compound	symmetry	system	theory	energy of substitution [eV]
YAuO	#129	substitutional Ta on the Y site, 1-in-8 replacement	PBEsol	2.9